Computed values

MgB (space group R-3m); r2SCAN; elastic constant (C11) 289 GPa; elastic constant (C12) 30.2 GPa; elastic constant (C13) 13.4 GPa; elastic constant (C33) 185 GPa; elastic constant (C44) 24.5 GPa; elastic constant (C14) 3.8 GPa
Ru₂GaGe (space group P4/mmm); r2SCAN; states at the Fermi level 0.51 per eV per atom
Pd2Zn4GaAl (space group P-6m2); r2SCAN (remark: metallic, and in good metals electrons carry most of the heat); bulk over shear modulus 2.53; longitudinal sound speed 4.85 km/s; transverse sound speed 2.47 km/s; mean sound speed 2.77 km/s; Debye temperature 332 K; minimum lattice thermal conductivity 0.88 W/(m K)
VNiRh₆ (space group I4/mmm); r2SCAN; interband ε2 (3 eV) 19; interband ε2 (5 eV) 4.8
CaIrF₆ (space group C2/m); r2SCAN+rVV10; field gradient Vzz (Ca) 3.46 ×10²¹ V/m²; field gradient's asymmetry (Ca) 0.92; quadrupole coupling size (Ca) 3.41 MHz; highest NQR line (Ca) 0.664 MHz
CsAmTe₄ (space group P4/nbm); r2SCAN+rVV10; mean Bader charge (Cs) 0.77 e; mean Bader charge (Am) 1.45 e; mean Bader charge (Te) -0.56 e
C₁₁H₁₁FO₂ (space group P2₁); r2SCAN+rVV10; shear modulus 5.6 GPa; Young's modulus 14.6 GPa; Poisson ratio 0.31; density 1.52 g/cm³; hydrostatic bulk modulus 12.4 GPa; universal anisotropy index 0.81
Sc6PTe5 (space group C2/m); r2SCAN; electrons per atom (filled shells, Te 5p) 4.7; band centre from the Fermi level (filled shells, Te 5p) -4.01 eV
GdAl₃C₃ (space group P6₃/mmc); r2SCAN; interband ε2 (3 eV) 5.7; interband ε2 (5 eV) 6.9
Rb₃InBr₄ (space group I4/mmm); r2SCAN+rVV10; energy of formation -1.65 eV per atom
Mg₂Ag₃Ga₄ (space group C2/m); r2SCAN; interband ε2 (3 eV) 11; interband ε2 (5 eV) 2.7
NbPtSi (space group Pnma); r2SCAN; shear modulus 90.4 GPa; Young's modulus 240 GPa; Poisson ratio 0.33; density 11.5 g/cm³; hydrostatic bulk modulus 230 GPa; universal anisotropy index 0.16
MnWO3F2 (space group Cmcm); r2SCAN+U; hole mass (along b) 4.3 m_e; hole mass (along c) 5.3 m_e; hole mass (along a) 14 m_e
CrPd₄Au₃ (space group Pmma); r2SCAN; net moment 0.00 μB per atom
C₂₀H₂₈MgNa₂O₂₆ (space group C2/m); r2SCAN+rVV10; distance to the next valence band 0.00 eV
LaMn₃Ga₄O₁₂ (space group Im-3); r2SCAN+U; energy of formation -2.34 eV per atom